Computed values

1. MoCrIr2 in P4/mmm: DFT-r2SCAN formation energy per atom -0.27 eV per atom
2. Ca2YZn in P4mm: DFT-r2SCAN formation energy per atom -0.13 eV per atom
3. Pb3Al2F12 in P21/c: DFT-r2SCAN formation energy per atom -3.20 eV per atom
4. Ag4Zn3 in P6/mmm: DFT-r2SCAN formation energy per atom 0.01 eV per atom
5. Fe2RhPd2 in C2/m: DFT-r2SCAN formation energy per atom -0.10 eV per atom
6. Ca2Mg17 in R-3m: DFT-r2SCAN formation energy per atom -0.03 eV per atom
7. Mn2Fe4GeSi in P-4m2: DFT-r2SCAN formation energy per atom -0.12 eV per atom
8. Pd2Sn8Sb in P1: DFT-r2SCAN formation energy per atom -0.06 eV per atom
9. NaCa2LaS4 in P2/m: DFT-r2SCAN formation energy per atom -2.27 eV per atom
10. Li4BaCu3F12 in Im-3: r2SCAN+U formation energy per atom -2.76 eV per atom
11. Pt5Ge2 in P4/mmm: DFT-r2SCAN formation energy per atom -0.31 eV per atom
12. Au7Sn3 in C2/m: DFT-r2SCAN formation energy per atom -0.03 eV per atom